At the r2SCAN meta-GGA level, Ge substituting for Ga in CuGaS2 [Pmn21] (25% Ge) (remark: doubtful) shows a near-Fermi-level density of states (DOS, window half-width ≈ 0.4 eV) of 0.213 states/eV per atom.
According to rev-vdW-DF2, an ultrathin sheet of 2H-WSSe [P6<sub>3</sub>mc] (2 layers) has a directionally averaged hole effective mass (harmonic mean) of 1.269 mₑ.